DFT results

We ran r2SCAN meta-GGA on a Li(Na) center in sodium metagallate (I-42d) (1/8 substitution) and found that its optical transition energy (median) is 10.07 eV. We ran r2SCAN meta-GGA on BaYAuTe3 (Cmcm) and found that its optical transition energy (median) is 3.974 eV. We ran B3LYP on SrSe3 (P-421m) and found that its optical transition energy (median) is 5.590 eV. When sodium tetrathioarsenate (Pmn21) is calculated with HSE06 hybrid DFT, the optical transition energy (median) is 7.934 eV. We ran MN15 on CuAgZnZrSe4 (C2) and found that its optical transition energy (median) is 6.611 eV. We ran HSE06 hybrid DFT on AlGaO3 (P61) and found that its optical transition energy (median) is 13.18 eV. When Cu4Hf2Se5S (Pm) is calculated with DFT (PBEsol), the optical transition energy (median) is 3.045 eV and the enthalpy of mixing ΔH_mix from the P21/m end members Cu2HfS3 and Cu2HfSe3 is 0.613 meV atom⁻¹. When Mg2Ga4SnGeN8 (Amm2) is calculated with HSE06 hybrid DFT, the optical transition energy (median) is 8.671 eV and the enthalpy of mixing ΔH_mix from the Pmm2 end members MgGa2SnN4 and MgGa2GeN4 is 5.078 meV atom⁻¹. We ran r2SCAN meta-GGA on NaSbS2 (C2/m) and found that its optical transition energy (median) is 4.012 eV. When ordered AlTa0.5Nb0.5O4 (P2) is calculated with r²SCANh, the optical transition energy (median) is 9.954 eV. When CsSr2BiO5 (Immm) is calculated with HSE12, the optical transition energy (median) is 9.977 eV. When Pb4Sn4Se2Te3S3 (Pm) is calculated with sX-LDA, the optical transition energy (median) is 1.846 eV.